DFT results

The (100) surface of SmRuGe (P4/nmm) (4.3 Å film) was studied in PBEsol, where its density of states within about 0.2 eV of the Fermi energy equals 3.652 states/eV per atom, its spin polarisation near the Fermi level equals 82.05 % and its maximum site-projected spin moment equals 5.541 Bohr magnetons.